First-principles data

orthorhombic Sn3Se [Pmm2, no. 25] by PBEsol -> E_f -0.19 eV atom⁻¹